{"formula": "PbSiGe2", "sg": "P3m1", "case": "(11-20) slab, 4.2 Å film", "xc": "r²SCAN", "calculated band gap [eV]": 0.5}
{"formula": "rutile SnO2", "case": "(100) slab, 4.8 Å film", "xc": "HSE06@PBE", "calculated band gap [eV]": 3.3, "experiment": "bulk SnO2 (rutile, P42/mnm): band gap 3.5 eV"}
{"formula": "Cr3Se4", "sg": "C2/m", "xc": "LDA", "calculated band gap [eV]": 0.0}
{"formula": "γ-CuI", "sg": "F-43m", "xc": "WC", "calculated band gap [eV]": 1.1, "experiment": "band gap 3.1 eV (approximate value)"}